Computed values

A substitutional iron impurity at the iridium site in Ir2 Sr1 Zn1 in R-3m, no. 166 (on 1 of 16 sublattice sites) was studied in HSE06 (remark: doubtful: it includes the strain energy of another functional's geometry), where its substitution energy equals 0.04 eV.

The (110) surface of Ba1 O3 Ti1 in C2/c, no. 15 (d_slab = 15.1 Å) was studied in HISS+SOC, where its calculated band gap equals 5.87 eV. As measured, Ba1 O3 Ti1 (P4mm) has a band gap of 3.2 eV (undoped).

Within r2SCAN, the (010) surface of InGaTe3 in Cc (6.4 Å film) is found to have an ionization potential of 5.51 eV.

Au1 Cu1 Hf1 Ti1 in P4mm, no. 99 was studied in r2SCAN, where its density of states within about 0.2 eV of the Fermi level equals 0.521 states/eV per atom and its mean Fermi velocity equals 4.180 10⁵ m/s.

Within r2SCAN, tetragonal perovskite PbVO3 is found to have a density of states within about 0.4 eV of the Fermi level of 0.098 states/eV per atom, a spin polarisation near the Fermi level of 99.70 % and a largest spin moment on one atom of 1.007 μB.

Within PET-OMat-S (machine-learned potential), a neutral silver vacancy in Ag2 Ca3 Pd7 in C2/m, no. 12 (36-atom host supercell, chemical potentials taken from the elemental phases) is found to have a formation energy of 0.78 eV.

The (100) surface of Fe2 Si2 Th1 in I4/mmm, no. 139 (d_slab = 6.0 Å) was studied in r2SCAN, where its density of states within about 0.2 eV of the Fermi level equals 0.713 states/eV per atom, its spin polarisation near the Fermi level equals -55.82 % and its largest spin moment on one atom equals 2.031 μB.

As2 Mg1 P2 in P21/c, no. 14 was studied in PET-OMat-S (machine-learned potential), where its bulk modulus equals 48 GPa.

Within PBEsol+DMFT, a substitutional manganese impurity at the nickel site in Mg1 Ni1 O2 in Pmmm, no. 47 (on 1 of 8 sublattice sites) is found to have a largest lasting moment of a d shell in the paramagnet of 4.792 μB and a largest instantaneous moment of a d shell of 4.811 μB.

Within r2SCAN, a neutral Se vacancy (site 2 of 2) in Y4CNSe2 in P2/m (32-atom cell, from the pure elements) is found to have a formation energy of 4.36 eV.

Al2 In2 P1 Sb3 in Pm, no. 6 was studied in MS1, where its calculated gap between filled and empty levels equals 0.020 eV.

Au3 Cu2 In3 Pd1 in P-62m, no. 189 was studied in PBEsol, where its formation energy equals -0.15 eV/atom.

Bi2 Ca2 O8 P1 Sb1 in Cm, no. 8 was studied in HSE06, where its calculated band gap equals 3.17 eV.

Within r2SCAN, a neutral germanium vacancy in Al1 Ge2 O7 Y1 in C2, no. 5 (cell size N_atoms = 33) is found to have a net spin moment of the cell of 4 μB and a largest spin moment on one atom of 1.317 μB.

Pd in R-3m, no. 166 was studied in HSEsol, where its calculated band gap equals 0.00 eV. Measurements on Pd (phase not stated) find a band gap of 0 eV (a metal, no gap).

Within r2SCAN, a substitutional sulfur impurity at the oxygen site (2-fold site) in In1 O4 W1 in P21/c, no. 14 (on 1 of 16 sublattice sites) is found to have a lattice constant a of 5.794 Å, a lattice constant b of 4.847 Å, a lattice constant c of 5.862 Å, a mean distance from the doped site to its 2 nearest neighbours of 2.312 Å and a change in volume per atom of 5.431 %.